* ordered Ge₀.₂₅Si₀.₇₅ [P-4m2], S substituting for Ge (S_Ge), alloy with ordered site occupancies: DD-RSH-CAM (remark: a less sure level; a charge may not be stable; this method missed its lab check on levels) no-phonon line energy for electron trapping by the defect in charge state +2 0.52 eV, relaxation energy E_rel (electron capture, initial charge +2) 0.04 eV, PL band maximum ħω_max for radiative capture of a CBM electron in charge state +2 0.48 eV, emission FWHM at 300 K for electron capture in charge state +2 0.11 eV
* Sn [I4₁/amd], white-tin-type structure, (010)[001] shear, other stresses relaxed: DFT (PBEsol) (remark: not checked against measurements; so low a stress is rough, and there may be a later peak; the functionals may not fail in the same way; the crystal gives way abruptly) shear strain (engineering) at peak stress 7.4 %
* slab model of the monoclinic ZrO₂ (-111) surface (P21/c, free-standing, 3 cation layers), 4 H₂O adsorbed on each surface per 44 Å² cell: r2SCAN on r2SCAN+rVV10 geometries (remark: not checked against measurements; some molecules are loosely bound and turn easily; sensitive to the arrangement of H) magnitude of the vacuum potential step across the slab 0.05 eV
* beta-Si₃N₄, Si-on-N antisite defect adjacent to Al substituting for Si (Si_N–Al_Si), N site with 3 Si ligands, mean bond length 1.73 Å, net spin moment 0 μB when the charge is 0 and 1 μB when it is -1, metastable geometry at charge -1: HSE06 + one-dimensional multiphonon theory (remark: one charge is never the lowest (negative U); the pair isn't bound at some charges; near or past the s-wave limit, so it only shows fast capture; such values missed their lab check badly, and real capture can be far faster) direct MPE electron capture cross section at 300 K (initial charge 0) 6.2e-14 cm², direct MPE electron capture cross section at 150 K (initial charge 0) 8.7e-14 cm², direct MPE electron capture cross section at 450 K (initial charge 0) 5e-14 cm², electron capture coefficient C_n at 300 K by direct multiphonon capture, initial charge state 0 8.5e-07 cm³/s, thermal activation energy of σ_n near 300 K, electron capture at q = 0 -0.01 eV
* Ir(CH₂CHCH₂)(CO)₃* → Ir(CH₂CHCH₂)(CO)₂* + CO* on Ir(111) precovered with 7.4 O atoms/nm², surface cell area 1.61 nm²: rev-vdW-DF2 (remark: this method missed its lab check on clean surfaces' barriers) apparent activation energy relative to the gas-phase reactant -2.51 eV
* hexagonal La2O3 [P-3m1], Ti on La's site, net spin 1 μB at charge +2 and 0 μB at charge +1: DD-r2SCAN (remark: the host itself traps this carrier about as well) (2+/+) defect level above the top of the valence band 1.11 eV, (2+/+) defect level below the bottom of the conduction band 4.92 eV
* hydroxyl-terminated MgO(111) with 13.1 bridging OH groups per square nanometer, Mo atom (bonded to 2 O and 2 Cl, and to O of the surface) of intact adsorbed MoO2Cl2, adsorbate coverage of 1.09 per nm²: HSE06 ΔSCF on r2SCAN+rVV10 geometries (remark: not checked against measurements; a bond of the surface opens; less sure, as electrons probably drifted into a level that the hole pulls down; less sure for a transition metal in a compound) Mo 3d5/2 XPS chemical shift vs. Mo bonded to 2 O and 2 Cl in MoO₂Cl₂ vapor -4.20 eV
* amorphous In-Ga-Zn oxide (In:Ga:Zn = 5:1:3), In atom (bonded to 5 O; 3.41 Å from the defect) at an O vacancy holding two H (charge 0; as two H on metals; the missing O was bonded to 2 In, 1 Ga and 1 Zn; nearest metals Zn at 2.1 Å, Ga at 2.1 Å, In at 2.2 Å, In at 2.3 Å and In at 3.4 Å): LAK on r2SCAN geometries (remark: such values missed their lab check, which had only other elements; a learned potential made the glass) quadrupole coupling constant C_Q of ¹¹⁵In 175 MHz
* (2×1)-reconstructed Si(100) surface with each dimer atom capped by one H, Sb atom (in C4H12N2Sb; bonded to 2 N, and to Si of the surface) of the adsorbed product of the step Si-H* + Sb(NMe2)3 → Si-Sb(NMe2)2* + HNMe2, adsorbate coverage of 0.85 per nm²: PBEsol ΔSCF on r2SCAN+rVV10 geometries (remark: its lab check passed, but had no case like this; its calibration, in a metal, may not carry over; the product may have lower forms; less sure, as electrons probably drifted into a level that the hole pulls down) Sb 3d5/2 core-level binding energy (CLBE, from the surface's pre-adsorption vacuum level, aligned to one measured peak) 533.30 eV
* vapor-phase ligand metathesis of RuOF₄ with BCl₃ giving RuOClF₃ and BCl₂F: CCSD(T)//ωB97X-D3(BJ) (remark: not checked against measurements) enthalpy of reaction at 298 K -106.0 kJ mol⁻¹
* Al(CH3)2Cp adsorbed on Al/Cu-terminated θ-CuAl2(101): rev-vdW-DF2 (remark: this method missed its lab check) formation energy (against Al(CH3)2Cp(g)) -1.23 eV, energy of formation from Al(s), CH₄(g) and H₂(g) 5.81 eV
* amorphous In-Ga-Zn oxide (In:Ga:Zn = 4:1:1), Zn atom (bonded to 5 O at 1.96 to 2.35 Å), defect-free, quenched sample 5: HSE06 on r2SCAN geometries (remark: such values missed their lab check; a learned potential made the glass) zinc-67 quadrupolar coupling C_Q 11.4 MHz